formula & system & method & remark & net Ir atom uptake per ALD cycle at 400 °C [atoms/nm²] \\
\hline
thermal ALD of Ir on Ir(111) from Ir(Me-amd)(CO)2, then AlH3(N(CH3)3) & doses: 10 Pa for 2 s then 100 Pa for 10 s, with 5 s purges, Me-amd: N,N'-dimethylacetamidinate & a mean-field microkinetic model on rev-vdW-DF2 (worse than guessing on published processes) & this model missed its lab check; the model has no sink for the precursor's carbon, so any that stays limits growth; by-products leave only because the model's crowding weakens their binding; unlimited, CVD-like growth from an endless supply of gas, off the film's composition, with solid C favoured; the co-reactant alone keeps depositing its own metal & 690 \\